beta-Si₃N₄, Sb_Si, charge +1, atom: Si with 4 N at 1.71 to 1.75 Å, 3.0 Å from the defect; r2SCAN; QTAIM atomic charge of Si in the ground state 3.09 e; Si Bader charge variation ΔQ with respect to the perfect lattice 0.01 e
a-InGaZnO (In:Ga:Zn = 1:3:6), O atom (bonded to 3 Zn; 2.57 Å from the defect) at interstitial H (charge -1; as a hydroxyl; nearest metals Zn at 2.4 Å, Zn at 2.4 Å, In at 2.6 Å, Zn at 2.7 Å and Zn at 2.7 Å); HSE06 on r2SCAN geometries (remark: such values missed their lab check; a learned potential made the glass; metals trap two of the electrons, and in HSE06 such forms are almost never as stable as charge +1); ¹⁷O quadrupolar coupling constant C_Q 3.94 MHz
elementary step Zn(C₂H₅)* → Zn* + C₂H₅* on the (0001) surface of ruthenium; optB88-vdW//rev-vdW-DF2 (remark: the same calculation in rev-vdW-DF2 missed its lab check); activation barrier relative to the adsorbed reactant 0.39 eV
slab of Si₀.₅Ge₀.₅(100) with OH and H bonded to the Si and Ge atoms of each dimer, respectively, on alternating sides of the row, etch step (*Ge)(*GeH)(*Si)Si(OH) + H2O(g) → (*Ge)(*Si)Si(OH)2 + *GeH2 (H2O breaking the Si-Ge dimer bond), silicon atom with starting bonds of 1.66 Å to oxygen, 2.36 Å to silicon and 2.40 and 2.46 Å to germanium, losing the 2.46 Å bond, 1.22 nm² simulation cell; transition-state theory on HSE06-D3(BJ)//r2SCAN+rVV10 with a ωB97M-V cluster correction (remark: r2SCAN+rVV10 missed its lab check on barriers; one random arrangement of the alloy); log10(r/s⁻¹) for barrier crossing per vacant site from the gas at 1 Torr and 25 °C -11.4; log10(r/s⁻¹) for barrier crossing per vacant site from the gas at 1 Torr and 250 °C -5.5; log10(r/s⁻¹) for barrier crossing per vacant site from the gas at 1 Torr and 600 °C -2.2; log10 of the elementary-step rate constant in s⁻¹ from the adsorbed state at T = 25 °C -11.0; log10 of the elementary-step rate constant in s⁻¹ from the adsorbed state at T = 250 °C -1.1; log10 of the elementary-step rate constant in s⁻¹ from the adsorbed state at T = 600 °C 4.1
amorphous In-Ga-Zn oxide (In:Ga:Zn = 1:3:2), Zn atom (bonded to 4 O; 3.35 Å from the defect) at an O vacancy (charge +2; the missing O was bonded to 1 In and 2 Ga; nearest metals Ga at 2.2 Å, In at 2.6 Å, Ga at 3.0 Å, Zn at 3.4 Å and In at 3.5 Å); LAK on r2SCAN geometries (remark: such values missed their lab check; a learned potential made the glass; includes a lasting rearrangement of the glass); QCC C_Q for Zn-67 19.5 MHz
4H-SiC, C_Si-Vac_Si associate, 4H polytype, charge -1, spin 3/2, on the hexagonal site of Si and the quasi-cubic site of Si, about Cs symmetry, nucleus: C with 1 C at 1.69 Å and 3 Si at 1.93 to 1.94 Å, 2.73 Å from the atom with the most spin; r2SCAN on HSE06 geometries (remark: in a test radical the isotropic part was over 25% off the all-electron value); ¹³C Fermi contact term a 14.4 MHz; ¹³C anisotropic hyperfine parameter b (A∥ = a + 2b) -0.84 MHz
MFM capacitor at V = 0 (film: Pca21 Hf₀.₅Zr₀.₅O₂ (001), both electrodes: TiN (111) with Ti termination), 8 cation layers thick, ordered alloy, rock-salt TiN strained to match the film, abrupt interfaces, single domain, polarization referenced to cubic fluorite, 1/2 extra O per outermost cation at the top interface, polarization pointing toward that interface; spin-polarized r2SCAN+rVV10 on geometries relaxed without spin (remark: not checked against measurements; the reference film became distorted at an interface; includes any change in the interface's reconstruction); energy of the oxidized interface relative to the stoichiometric one (uncorrected, referenced to O₂ at 0 K) -5.45 eV per O added
N on O's site in amorphous In-Ga-Zn oxide (In:Ga:Zn = 3:2:1); HISS (remark: a learned potential made the glass; not checked against measurements, and a related check on crystals missed); transition energy E(+1/-1), standard deviation over sites 0.27 eV; standard deviation over sites of the (+1/-1) transition level above the valence band maximum 0.28 eV
TiN(001)/monoclinic ZrO₂(010)/TiN(001) capacitor with excess oxygen (5.5 atoms/nm²), N atom (bonded to 5 Ti at 2.03 to 2.27 Å; 3.1 Å from the defect's centre; in the electrode's outer plane) at interstitial O (1.8 Å into the monoclinic ZrO2(010) from the electrode's outer plane) in a stack; PBEsol ΔSCF on r2SCAN geometries (remark: atoms' shifts narrowly missed their lab check; one small model of the interface; includes a wider rearrangement of the stack); N 1s CLS vs. the same atom with the defect absent -0.17 eV; initial-state N 1s binding energy shift relative to the same atom in the defect-free structure -0.21 eV; core-hole screening contribution to the N 1s shift with respect to the same atom in the absence of the defect 0.04 eV
Mo (Im-3m), (5 4 -1) surface, unreconstructed, vicinal to (110); LDA on rescaled PBEsol geometries (remark: not checked against measurements); surface energy 3.4 J/m2
Mg–Ti pair (neutral atoms, isolated), lowest state found, E(AB) − E(A) − E(B); scalar-relativistic CCSD(T) (remark: not checked against measurements); interaction energy at a separation of 0.15 Å 9354.8 eV; interaction energy at a separation of 0.2 Å 5353.8 eV; interaction energy at a separation of 0.25 Å 3360.0 eV; interaction energy at a separation of 0.3 Å 2280.3 eV; interaction energy at a separation of 0.35 Å 1626.5 eV; interaction energy at a separation of 0.4 Å 1142.9 eV
a regular C-C bond with added F near the interface of SiO2 on the polar faces of 4H-SiC (model 4), 1.1 Å into the 4H-SiC from interface 1, the Si face, (0001), of 4H-SiC against SiO2; HISS (remark: one site in one model; the defect moves or rebonds away from this site; the passivant doesn't stay bonded at the defect; not checked against measurements); detachment energy of fluorine as a free atom, with the charge state staying at +1 4.21 eV; fluorine binding energy referenced to the isolated atom (ε_F = E_VBM of 4H-SiC, positive if favorable) 2.99 eV
PtAl (P2₁3), isolated [110] wire in vacuum, 0.95 nm in diameter,, 34 atoms/cell, cell formula Al₁₇Pt₁₇, 300 K, I ∥ wire axis, site-projected within atomic spheres; r2SCAN (remark: partly reconstructed from the ideal cut; very sensitive to the Fermi level); ballistic conductance fraction at undercoordinated sites 84.0 %
Br2 adsorbed on bare Ge(100), with buckled dimers (p(2×2)), coverage 0.78 per nm², reacted: split into 2 × Br (on Ge), 1 Br-Br bond opened; rev-vdW-DF2//r2SCAN+rVV10 (remark: the same calculation in r2SCAN+rVV10 missed its lab check; other products may be lower); energy of reactive adsorption from the gas phase, negative for exothermic adsorption -3.57 eV
pristine W(110), reaction Hf(MeCp)2Me(OMe) → Hf(MeCp)2(OMe)* + Me* (Hf(MeCp)2Me(OMe) = methoxo(methyl)bis(methylcyclopentadienyl)hafnium) at a full inhibitor layer of trimethoxy(propyl)silane (bound by Si(nPr)(OMe)3 → SiC5H13O2* + CH2O* + ½ H2; 2.0 per nm²), supercell area 1.48 nm², p_gas = 10 Pa; transition-state theory on rev-vdW-DF2//r2SCAN+rVV10 (remark: not checked against measurements; a product has no bond to the surface, and might desorb; an unconfirmed saddle; the inhibitors move aside, over an unknown barrier; the product can fall back, so it assumes a further step that takes 1 s; with estimated vibrations); log10 of net reaction events per site per second at 150 °C, disregarding competing reactions -16.9; log10 of net reaction events per site per second at 250 °C, disregarding competing reactions -15.0; log10 of net reaction events per site per second at 350 °C, disregarding competing reactions -15.2
gas-phase reaction Co(SiH3)(CO)4 → Co(CO)4 + SiH3; a collision-limit estimate on ωB97M-V//PBE0-D3(BJ) (remark: not checked against measurements); log10 of an upper bound on the high-pressure rate constant in s⁻¹ at 200 °C -5.9; log10 of an upper bound on the high-pressure rate constant in s⁻¹ at 300 °C -1.5; log10 of an upper bound on the high-pressure rate constant in s⁻¹ at 400 °C 1.5
O interstitial in low-density amorphous InGaZnO₄ (5.24 g/cm³), at a site where it rests at charge 0 as a peroxide ion, with O bonded to Zn at 1.96 Å, Zn at 2.10 Å, In at 2.23 Å, and O bonded to Zn at 2.01 Å, In at 2.32 Å; DD-PBE0 (remark: a learned potential made the glass; not checked against measurements, and a related check on crystals missed; a single hole may be bound too weakly; one site in one model); effective electron–electron correlation energy U -0.62 eV
pristine Cu(111), reaction BuSH → SH* + C4H9* (BuSH = butanethiol), slab cell with a surface area of 0.88 nm²; r2SCAN+rVV10; Bader charge on the reacting Cu atom in the transition state 0.12 e; Bader charge on the reacting C atom in the transition state -0.06 e; Bader charge on the reacting S atom in the transition state -0.32 e
LaAlO₃ crystallized in a perovskite lattice, (110) thin film, 0% in-plane biaxial strain, R3̄c, pseudocubic setting with a ≤ b, single domain, clamped cell, 0 K; r2SCAN+rVV10 with PBEsol's Born charges and ε∞ (remark: not checked against measurements; its symmetry isn't settled); isotropic average of the static dielectric tensor 26.2; static dielectric constant perpendicular to the film 27.0; static dielectric tensor component ε_aa 26.2; static dielectric tensor component ε_bb 26.2; static permittivity parallel to the c axis 26.2
the aqueous reaction CH3C(O)OOH + Si2H6 → CH3COOH + SiH2(OH)(SiH3), undissociated molecules at 1 mol/L in pure water, no explicit solvent; DLPNO-CCSD(T)/CBS//B3LYP-D4 plus ωB97M-V/SMD solvation (remark: checked against only a few measurements); Gibbs free energy of reaction at 25 °C -418.4 kJ mol⁻¹
amorphous gallium zinc oxide with an atomic Ga:Zn ratio of 1:2, Zn atom (neighbours O at 1.90, 1.94 and 2.11 Å; nearest metal Ga at 2.61 Å; 5.11 Å from the defect) at an O vacancy holding one H (charge 0; as H on metal; the missing O was bonded to 1 Ga and 2 Zn; nearest metals Zn at 1.4 Å, Zn at 2.0 Å, Ga at 2.6 Å, Ga at 3.2 Å and Zn at 3.5 Å); HSE06 on r2SCAN geometries (remark: a learned potential made the glass; this form is never the stable one in HSE06); N_s↑ − N_s↓ in the atom's PAW sphere 0.054 electrons; p-projected spin density integrated over the atomic PAW sphere 0.060 electrons; net spin of d character in the atom's projector augmented-wave sphere 0.016 electrons
θ-TaN (P-6m2), Ga on Ta's site next to a vacancy of Ta, in the lowest form on its migration path; RPBE (remark: a rival form or path lies close; not checked against measurements); lowest principal value of the force dipole tensor (positive when it dilates the crystal) -18.4 eV; middle principal value of the elastic dipole tensor P_ij (positive = expands the crystal) -3.0 eV; P_1 (elastic dipole principal values ordered P_1 ≥ P_2 ≥ P_3, positive for dilatation of the crystal) 2.7 eV
gas-phase dissociation MgCp(SH) → Mg(SH) + Cp; r2SCAN-D4//ωB97X-D3(BJ) (remark: not checked against measurements); 0 K bond dissociation energy 3.43 eV
HBr + Al(OH)₂(SbH₂)(H₂O) reaction yielding AlBr(OH)₂(H₂O) + SbH₃ in water, 1 M undissociated species in pure water, implicit solvent only; r2SCAN-D4/SMD//B3LYP-D4 (remark: checked against only a few measurements); Gibbs free energy of reaction at 25 °C -123.1 kJ mol⁻¹
the aqueous equilibrium [Sc(H2O)7]³⁺ + C2H4O7P2⁴⁻ ⇌ [Sc(C2H5O7P2)(OH)(H2O)3]⁻ + 3 H2O, ligand, in any protonation state: 1-hydroxyethane-1,1-diphosphonate; r2SCAN-D4/SMD//B3LYP-D4 with 12 explicit outer waters (remark: the same calculation in ωB97M-V/SMD missed its lab check; the method's mean absolute error on like measurements is 1.9 log units); log stability constant (log₁₀ K) at 25 °C 23.0
wet-etch step in which aqueous HF₂⁻ breaks the Ge-O bond of the GeO₂ cluster model GeCl(OH)₂-OGeH₃, 3 additional explicit H₂O, etchant at 1 mol L⁻¹, associative reaction path; r2SCAN-D4/SMD//B3LYP-D4 (remark: this method missed its lab check); free energy of the pre-reaction complex with respect to the isolated reactants at 25 °C 1.4 kJ mol⁻¹; relative Gibbs energy of TS1 (Ge-F formation, 25 °C, separated reactants taken as zero) 20.1 kJ mol⁻¹; relative free energy ΔG of the adduct IM1 at 25 °C (separated reactants taken as zero) -12.2 kJ mol⁻¹; free energy of the hydrogen-transfer transition state TS2 with respect to the isolated reactants at 25 °C 6.9 kJ mol⁻¹; Gibbs free energy of the second intermediate (adduct) relative to the separated reactants at 25 °C 8.0 kJ mol⁻¹; ΔG(TS3, Ge–O cleavage) vs. separated reactants at 25 °C 22.2 kJ mol⁻¹
the gas-phase dissociative ionization e⁻ + InHI → InI + H⁺ + 2 e⁻; r2SCAN-D4//ωB97X-D3(BJ) (remark: not checked against measurements); thermochemical reaction threshold ΔE(0 K) 14.61 eV
bare TiN(100), reaction MoO2Cl2 → MoO2Cl* + Cl* at a full inhibitor layer of bis(dimethylamino)dimethylsilane (bound by SiMe2(NMe2)2 → SiC4H12N* + C2H6N*; 1.1 per nm²), less one molecule per cell,, 1.78 nm² cell, gas at 10 Pa; transition-state theory on optB88-vdW//r2SCAN+rVV10 (remark: not checked against measurements; its electronic state is in doubt; the product can fall back, so it assumes a further step that takes 1 s; with estimated vibrations); log10 of net reaction events per site per second at 250 °C, disregarding competing reactions -4.9; log10 of net reaction events per site per second at 400 °C, disregarding competing reactions -3.6; log10 of net reaction events per site per second at 550 °C, disregarding competing reactions -2.7
Mg–La pair (neutral atoms, isolated), CM-frame energies, classical scattering off the repulsive wall of the lowest electronic state found; scalar-relativistic r2SCAN (remark: not checked against measurements); σ_m at 100 eV 4.30 Å²; σ_m at 300 eV 2.35 Å²; σ_m at 1000 eV 1.17 Å²; σ_m at 3000 eV 0.555 Å²
wurtzite AlN in which Hf replaces 4.17% of the cations and C replaces 4.17% of the anions, fully relaxed Al₄₆Hf₂C₂N₄₆ supercell, one special quasi-random structure; HSE06 (remark: this method missed its lab check); calculated bandgap (counting any defect levels) 4.8 eV
single Zn atom on freestanding graphene with a four-atom vacancy (one C atom and its three neighbours missing); HSE06+rVV10 on r2SCAN+rVV10 geometries (remark: not checked against measurements; a lower path may be missing); out-of-plane migration barrier through the layer from the landing site 0.84 eV
bare NiAl(110) surface, surface Al atom (bonded to 6 Ni and 4 Al, and to N of the adsorbate; 0.1 Å above the adsorbate-free surface's top heavy atom) beside intact adsorbed NO, 1.08 nm⁻² coverage; PBEsol ΔSCF on r2SCAN+rVV10 geometries (remark: its lab check passed, but had no case like this; its calibration, in a metal, may not carry over); Al 2p3/2 XPS peak position on a Fermi-referenced binding-energy scale calibrated with one measured line 72.96 eV